DFT results

compound; symmetry; system; functional; result
LaYAs2Te2; P21/m; 2 + 2 superlattice; PET-MAD-S 1.6 (machine-learned potential); ΔHf -1.4 eV/atom
YSeS; Pmmn, No. 59; superlattice with 2/2 periodicity; HSE06; median photon energy of the optical transitions 6.274 eV
Mg2TiGeO6; C2/m, No. 12; superlattice with 1/1 periodicity; DD-PBE0; calculated energy band gap 4.3 eV
ScCu2Ag2Sn; Imm2, No. 44; superlattice with 1/1 periodicity; PET-OMat-S (machine-learned potential); highest Gamma-point phonon wavenumber of the calculated cell 263.1 1/cm
lanthanum sulfochloride (LaSCl); P4/nmm, No. 129; -; r2SCAN; ΔHf -2.6 eV/atom
Nb4Cr2IrRh; P4/mmm, No. 123; superlattice with 1/1 periodicity; MACE-MPA-0 (machine-learned potential); "single-crystal elastic constant C44 47.93 GPa; Poisson's ratio (Hill) 0.398; longitudinal wave speed cL in a polycrystal 5.349 km/s; vt (polycrystal) 2.203 km/s; ΘD (elastic) 297.2 K"
Er2Ir3Ga; R-3m, No. 166; -; HSE06; calculated energy band gap 0.0 eV
In2Cu5Ir5; P2/c, No. 13; superlattice with 2/2 periodicity; PBEsol; ΔHf 0.3 eV/atom
GdCuSi; P63/mmc; -; PBEsol+SOC; "average DOS within approximately ±0.4 eV of the Fermi level 0.491 states/eV per atom; largest on-site spin moment 6.771 μB; max. abs. orbital moment on a single atom 0.036 μB"
BeAlGaTe4; P1; 2 + 2 superlattice; r2SCAN; calculated energy band gap 1.4 eV
La2PdPtGe4; Amm2, No. 38; superlattice with 1/1 periodicity; PBEsol; calculated energy band gap 0.0 eV
NaCuBrI; P3m1, No. 156; -; HSE06; calculated energy band gap 2.9 eV